Simulation summary

Within r2SCAN on r2SCAN+rVV10 geometries, a surface Ti atom (bonded to 5 O, and to F of the adsorbate; 2.2 Å below the adsorbate-free surface's top heavy atom) beside reacted F2 (split into 2 × F (on Ti)) on chlorinated rutile TiO2(110), with 2.6 terminal Cl and 2.6 bridging Cl per nm² (coverage 0.87 × 10¹⁴ cm⁻²) (remark: other products may be lower; less sure, as electrons probably drifted into a level that the hole pulls down) is found to have an atoms-in-molecules (AIM) charge on Ti with the core vacancy present and its charge counted of 2.16 e.